Simulation summary

We ran r2SCAN+rVV10 on the (001) face of tetragonal LuScSb₂ (P4/mmm, #123) and found that its specific surface energy is 0.77 J m-2. When the (110) surface of NiGeAs (Pmn21) (no spin) is calculated with r2SCAN meta-GGA, the specific surface energy is 0.89 J m-2. We ran r2SCAN+rVV10 on the (0001) face of 3R-GaSe and found that its specific surface energy is 0.13 J m-2. We ran r2SCAN+rVV10 on the (111) face of cubic Zr₄Ni₄Ge₃Si (P4̄3m, #215) (spin polarisation off) and found that its specific surface energy is 2.34 J m-2. In the lab, Al2O3 (phase not stated) shows a mean surface energy of 0.905 J/m² (polycrystal). When the (111) face of bixbyite Al₂O₃ is calculated with r2SCAN meta-GGA, the specific surface energy is 1.24 J m-2. We ran r2SCAN+rVV10 on the (331) face of cubic Li₂AgSb (F4̄3m, #216) (remark: may be polar) and found that its specific surface energy is 0.69 J m-2. When the (001) face of orthorhombic Pa₃Pt (Pnma, #62) is calculated with r2SCAN meta-GGA, the specific surface energy is 1.61 J m-2. We ran r2SCAN meta-GGA on the (010) face of triclinic Ni₁₆Pt₁₅AuGe₇Si₂₄B (P1, #1) (spin polarisation off) and found that its specific surface energy is 1.21 J m-2. When the (101) face of tetragonal V₄Mo₃Tc (I4/mmm, #139) is calculated with r2SCAN meta-GGA, the specific surface energy is 3.31 J m-2. We ran r2SCAN meta-GGA on the (101̄2) face of hexagonal Hf₂TiMo₃C₆ (P6₃/mcm, #193) and found that its specific surface energy is 2.97 J m-2. We ran r2SCAN meta-GGA on the (132) face of orthorhombic ScTi₄N₆ (Cmcm, #63) and found that its specific surface energy is 1.81 J m-2. We ran r2SCAN+U+rVV10 on the (112̄0) face of rhombohedral Cu(NO₃)₂ (R3̄, #148) and found that its specific surface energy is 0.38 J m-2. We ran r2SCAN meta-GGA on the (21̄1̄3) face of rhombohedral Zr₆CN₃ (R3, #146) and found that its specific surface energy is 1.93 J m-2. When the (001) face of orthorhombic Zn₄PtO₆ (Immm, #71) is calculated with r2SCAN meta-GGA, the specific surface energy is 0.95 J m-2. We ran r2SCAN+U+rVV10 on the (110) face of orthorhombic La₂CuO₄ (Cmce, #64) and found that its specific surface energy is 1.31 J m-2. When the (011) surface of BaSrGe (Pnma) is calculated with r2SCAN meta-GGA, the specific surface energy is 0.56 J m-2. We ran r2SCAN meta-GGA on the (11-1) surface of Ta2FeOsAl2 (C2/m) and found that its specific surface energy is 2.63 J m-2. We ran r2SCAN meta-GGA on the (320) face of orthorhombic Mg₅Ag₄Ga₂ (Pbam, #55) and found that its specific surface energy is 0.89 J m-2. When the (111) face of tetragonal Zn₃P₂S₈ (P4̄n2, #118) is calculated with r2SCAN meta-GGA, the specific surface energy is 0.30 J m-2. We ran r2SCAN meta-GGA on the (421) face of orthorhombic Sr₃SnTe₄ (Cmmm, #65) and found that its specific surface energy is 0.43 J m-2. When the (010) surface of Na8SrZnW2N8 (P1) is calculated with r2SCAN meta-GGA, the specific surface energy is 0.40 J m-2. We ran r2SCAN+rVV10 on the (211̄) face of monoclinic GaB₄As₅ (C2, #5) and found that its specific surface energy is 1.36 J m-2. We ran r2SCAN meta-GGA on the (312̄) face of monoclinic Sr₄Zn₂TaSbO₁₀F₂ (Cm, #8) (remark: may be polar) and found that its specific surface energy is 1.09 J m-2. When the (010) face of monoclinic MgS (Cm, #8) is calculated with r2SCAN meta-GGA, the specific surface energy is 0.48 J m-2.